## vacancy-ordered double perovskite Rb2SnBr6 (Fm-3m), -2.25% biaxial strain in the (001) plane, other dimensions held
GLLB-SC results
conduction-band effective mass: 0.37 m_0

## GdVO4 (I41/amd), +2% biaxial strain in the (110) plane, other dimensions held
LAK results
conduction-band effective mass: 1.17 m_0